Calculated properties

Crystal & Symmetry & System & Theory & Remark & Threshold defect concentration (lowering the lattice thermal conductivity at 300 K by 50%) [cm⁻³] \\
\hline
ZnInGaO4 & R3m & P on O's site, ordered model, (3 Ga + 1 Zn)-coordinated O site, charge +1, P relaxed off the site, no free-carrier scattering, averaged over directions & r²SCAN + T-matrix and Boltzmann transport & this method missed its lab check on dopants that give free carriers; the defect's scattering is probably a little low; the real, disordered material conducts heat much less well & 5e+20 \\